Q: What does r²SCAN+rVV10 give for InMe3 adsorbed on bare β-Si3N4(10-10) (coverage 0.76 per nm², reacted: split into InCH3 (on N) and 2 × CH3 (on Si), 2 In-C bonds opened)?
A: The d_min(In_ads-N_surf) is 2.09 angstrom and the d_min(C_ads-Si_surf) is 1.85 angstrom.